Simulation summary

HSE06 predicts that Ge5Si7C4 in Pm (remark: doubtful) has a calculated band gap of 0.32 eV.
v2-sregTM gives ordered BiSbS₀.₅Te₂.₅ in R3m (+2% uniaxial deformation along [112̄0], cell otherwise fixed) a calculated band gap of 0.52 eV.